Calculated properties

Task: estimate the HSE06 result for LaTiNi2Ge2 (P-3m1) (remark: doubtful: it includes the strain energy of another functional's geometry).
Answer: formation energy -0.83 eV/atom